Simulation summary

At the r2SCAN+rVV10 level, the reaction B-N + HBr → B-Br + H-N of one molecule with one B-N bond in sp²-hybridized amorphous BN (at one 1.45 Å bond picked for a low transition state, with the attacked B bonded to 3 N, and the leaving N to 3 B at angles of 112° and 115° to the bond, before the molecule comes) (remark: the glass is a bond-switching model) shows a net Bader charge of the boron atom under attack of 2.26 e and a net atomic charge of the leaving N from Bader analysis of -2.27 e.

According to r2SCAN+rVV10, the reaction B-O + HCl → B-Cl + H-O of one molecule with one B-O bond in boron-doped amorphous silica (4 B per 15 Si, Si$_{30}$B$_{8}$O$_{72}$ supercell) (at one 1.36 Å bond picked as typical, with the attacked B bonded to 3 O, and the leaving O to 1 B and 1 Si at an angle of 143° to the bond, with the molecule beside it, before it reacts) (remark: the glass is a bond-switching model) has a net Bader charge of the boron atom under attack of 2.44 e, a net atomic charge of the leaving O from Bader analysis of -1.64 e, a QTAIM charge of the molecule's Cl atom of -0.32 e and a transferred-H Bader charge of 0.33 e.